Computed values

| Compound | Symmetry | Case | Method | Remark | Result | measured |
|---|---|---|---|---|---|---|
| Br1 Cl2 Li2 Rb1 | Immm | -0.8% [010] uniaxial strain | HSE06 | - | computed E_gap 6.11 eV | - |
| Al1 Bi5 Y4 | I4/m | - | PET-OMAD-S (machine-learned potential) | without LO-TO splitting | maximum zone-center phonon frequency (no LO-TO splitting) 158 1/cm | - |
| Si1 W1 | P4/nmm | - | r²SCAN | - | elastic-constant Debye temperature T_D 511.1 K | - |
| Hg2 Mg1 Te4 Zn1 | Pmm2 | -3% [001] uniaxial strain | r²SCAN | - | atomic volume 33.0 Å3/atom | - |
| Ge3 Hf1 Nb2 Si3 | C2 | - | SevenNet-l3i5 (machine-learned potential) | - | arithmetic mean of the Voigt and Reuss shear moduli 80.85 GPa; polycrystalline Young's modulus (Hill) 201.4 GPa; Voigt-Reuss-Hill Poisson ratio ν_VRH 0.246; polycrystalline longitudinal elastic wave velocity v_l 5.583 km s⁻¹; polycrystalline transverse sound velocity 3.241 km s⁻¹; elastic-constant Debye temperature T_D 425.1 K | - |
| Al1 Bi2 Ga1 Sn1 | P4/nmm | - | AM05 | - | ΔH_f 0.14 eV/atom | - |
| In4 S1 Se1 Te2 | R3m | +0.75% (0001) biaxial strain | rVV10 | - | energy relative to the unstrained structure 0.650 meV atom⁻¹; mean in-plane normal stress in the tension-positive convention 0.418 GPa | - |
| TlI-type tin monosulfide | - | +2% (010) biaxial strain | mBJ | - | m_e* 0.27 m_0 | unstrained SnS (orthorhombic, Pnma): electron mass 0.45 m_e (density-of-states) |
| Ge3 O8 Sn5 | I4mm | at the lattice parameters of Pb5Ge3O8 | HSE06 | - | absorption edge at α = 10 μm⁻¹ 3.165 eV; reflectance (589 nm) 20.84 %; refractive index n (λ = 589 nm) 2.680; optical constant k at λ = 589 nm 0.007; refractive index n (λ = 193 nm) 1.451; optical constant k at λ = 193 nm 1.516 | - |
| AuGaS2 | I-42d | on the lattice of AgGaS2 | SCAN | doubtful: the gap is so narrow that the bands may be crossed or inverted | computed minimum direct band gap 0.122 eV | - |
| Ag1 C2 Rb1 | P42/mmc | - | SevenNet-0 (machine-learned potential) | - | ΔH_f 0.30 eV/atom | - |
| sodium bismuth titanate (NaBiTi2O6) | P4mm | - | HSE06 | doubtful: two programs disagree under PBEsol | length of lattice vector c 4.550 Å | - |